{"formula": "trigonal Sc2C (0001) on top of cubic CaF2 (111)", "xc": "r²SCAN+rVV10", "remark": "this method failed a lab check: work of separation", "work per unit area to separate the interface into two free surfaces [J/m2]": 0.824}
{"formula": "In0.5Al0.1875Ga0.3125As/In0.5Al0.25Ga0.25As heterojunction on InP(001)", "xc": "HSE06 + SOC", "CBM of In0.5Al0.25Ga0.25As relative to In0.5Al0.1875Ga0.3125As [eV]": 0.0500, "VBM of In0.5Al0.1875Ga0.3125As relative to In0.5Al0.25Ga0.25As [eV]": 0.0323, "calculated band gap of In0.5Al0.1875Ga0.3125As [eV]": 0.931, "calculated band gap of In0.5Al0.25Ga0.25As [eV]": 1.01}